Computed values

Formula & Symmetry & System & observed & Theory & Remark & Result \\
\hline
nickel dioxide & P6$_{3}$mc, hexagonal & sheet, 4 layers & - & rev-vdW-DF2 & - & ionization potential 8.40 eV \\
NiTa & P4/nmm, tetragonal & - & - & r2SCAN+rVV10 & - & V/N 14.1 Å³ per atom \\
(0001) Ag$_{2}$RhMg$_{6}$ surface & P$\bar{3}$m1, trigonal & 8.7 Å film & - & r²SCAN & - & vacuum work function 3.03 eV \\
Sn$_{6}$CuPd$_{12}$ & R$\bar{3}$, rhombohedral & - & - & GGA-PBEsol & - & near-Fermi-level density of states (DOS, window half-width ≈ 0.4 eV) 0.365 states/eV per atom \\
GaCr$_{4}$W & F$\bar{4}$3m, cubic & - & - & r²SCAN & - & a-axis length 6.715 Å \\
SnGa$_{2}$Te & I$\bar{4}$2d, tetragonal & - & - & r²SCAN & - & a-axis length 6.194 Å; c-axis lattice parameter 12.49 Å \\
ZnCo$_{2}$Rh$_{9}$ & P4/mmm, tetragonal & neutral missing rhodium atom (site 1 of 4), 48-atom cell & - & HSE & - & maximum site-projected spin moment 2.458 μB \\
Sb$_{6}$SeTe$_{8}$ & C2/m, monoclinic & sheet, 2 layers & - & HISS & - & calculated bandgap energy 0.86 eV \\
AlRu$_{4}$Ta$_{2}$Ti & - & (110) film, about 9 Å thick, with Ag for the outermost Al & - & GGA-PBEsol & - & nearest-neighbor distance averaged over all atoms 2.579 Å; out-of-plane distance between the outermost atoms 7.508 Å; nearest-neighbour separation between a substitutional atom and the host film 2.714 Å \\
In$_{3}$Ir$_{2}$Sc$_{3}$ & P$\bar{6}$2m, hexagonal & - & - & BEEF-vdW & - & near-Fermi-level density of states (DOS, window half-width ≈ 0.2 eV) 0.718 states/eV per atom \\
(010) Sn$_{6}$AsTe$_{3}$S$_{2}$ surface & C2/m, monoclinic & 19.1 Å film & - & HSE & doubtful: it includes the strain energy of another functional's geometry & surface energy γ 0.16 J/m^2 \\
(110) HgTlLiTe$_{2}$ surface & C2/m, monoclinic & 8.6 Å film & - & HISS & - & ionization potential 5.39 eV \\
Zn$_{3}$Mn$_{2}$MgSe$_{6}$ & P$\bar{6}$2m, hexagonal & - & - & v2-sregTM & - & magnetic moment 0.83 μ_B/atom \\
NiAs-type titanium monosulfide & - & bismuth replacing titanium, 1 in 18 & - & HISS & - & near-Fermi-level density of states (DOS, window half-width ≈ 0.4 eV) 0.392 states/eV per atom \\
AuPdCa$_{2}$ & - & (110) film, about 10 Å thick, with Sc for the outermost Ca & - & HSE12 & - & calculated bandgap energy 0.00 eV \\
Sc$_{4}$Fe$_{2}$SiGe$_{3}$ & Cm, monoclinic & - & - & MACE-MPA-0 (machine-learned potential) & - & ΔE$_{f}$ -0.62 eV per atom \\
tungsten trioxide & P$\bar{4}$2$_{1}$m, tetragonal & neutral missing tungsten atom, 32-atom cell & undoped WO3 (γ, monoclinic I): band gap 2.6 eV (298 K) & HSE06@PBE & - & calculated largest E$_{g}$ near the Fermi energy 1.632 eV; calculated ε(lowest unoccupied) − ε(highest occupied) 1.496 eV \\
WRuB4 & P-6m2 & - & - & GGA-PBEsol & - & softest optical mode frequency at q = 0 (negative if unstable) 169.3 cm^-1 \\
Ca$_{2}$CoCuN$_{2}$ & Pmmm & - & - & r2SCAN+rVV10 & - & maximum site-projected spin moment 1.446 μB \\
Ir$_{2}$TaZr$_{5}$ & P$\bar{4}$m2, tetragonal & - & - & GGA-PBEsol & - & V/N 18.7 Å³ per atom \\
(100) Cu$_{5}$AgNi surface & I4mm, tetragonal & 5.3 Å film & - & r²SCAN & doubtful: it includes the strain energy of another functional's geometry & surface energy γ 1.66 J/m^2 \\
AlNaSe$_{2}$ & C2/c, monoclinic & iodine replacing selenium, 1 in 16 & - & TPSSh & - & calculated largest E$_{g}$ near the Fermi energy 2.280 eV; calculated ε(lowest unoccupied) − ε(highest occupied) 0.711 eV; total spin moment per cell 1 μB; maximum site-projected spin moment 0.236 μB \\
PdW$_{4}$Ta$_{5}$ & P4/mmm, tetragonal & - & - & r2SCAN+SOC & doubtful: it includes the strain energy of another functional's geometry & ΔE$_{f}$ -0.11 eV per atom \\
(100) NbZrN surface & P4/nmm, tetragonal & 9.9 Å film & - & r2SCAN+rVV10 & - & near-Fermi-level density of states (DOS, window half-width ≈ 0.2 eV) 0.503 states/eV per atom \\
Au$_{3}$Ba$_{2}$Si & Pmm2, orthorhombic & neutral missing silicon atom, 24-atom cell & - & r²SCAN & - & mean outward relaxation of the nearest neighbours around the defect 0.270 Å; max. displacement of host atoms 0.315 Å \\
ZrMo2Ga4 & I4/mmm & - & - & PET-OMat-S (machine-learned potential) & - & V/N 16.4 Å³ per atom \\
SnC$_{2}$N$_{4}$ & Pn$\bar{3}$m, cubic & - & - & B3PW91 & - & median photon energy hν for optical transitions 9.171 eV \\
TaZr$_{3}$S$_{8}$ & R$\bar{3}$m, rhombohedral & bismuth replacing tantalum, 1 in 4 & - & HISS & - & near-Fermi-level density of states (DOS, window half-width ≈ 0.4 eV) 0.188 states/eV per atom \\
(101) PdRhLa$_{4}$ surface & P4/mcc, tetragonal & 9.5 Å film & - & GGA-PBEsol & - & near-Fermi-level density of states (DOS, window half-width ≈ 0.2 eV) 1.117 states/eV per atom \\
Nb7Rh & R-3m & neutral H interstitial, 32-atom cell, Nb-rich & - & MACE-MPA-0 (machine-learned potential) & - & defect formation enthalpy ΔH$_{f}$ -0.26 eV \\
AgCd2AlS4 & I-42m & - & - & DFT-LDA & - & calculated min. direct gap 1.095 eV \\
(101) Nb$_{2}$Ti surface & I4/mmm, tetragonal & 12.4 Å film & - & HSE & - & vacuum work function 3.53 eV \\